r²SCAN gives La2Y3In4 [P2_1/c] a volume per atom of 30.7 Å3/atom.
r²SCAN predicts that VCoPdPt [I-4m2] has a volume per atom of 13.7 Å3/atom.
r²SCAN gives Sc2AuGe [P2_1/m] a volume per atom of 19.9 Å3/atom.
r²SCAN predicts that Sc4MnGa3 [R-3m] has a volume per atom of 18.9 Å3/atom.
r2SCAN+U predicts that Mn3In2Sb3O14 [C2/m] has a volume per atom of 11.8 Å3/atom.
r²SCAN predicts that KRuF6 [R-3m] has a volume per atom of 14.9 Å3/atom.
r²SCAN gives TlPaTiO5 [C2/c] a volume per atom of 17.3 Å3/atom.
r²SCAN predicts that SrPb2O2Se [P2_1/m] has a volume per atom of 23.5 Å3/atom.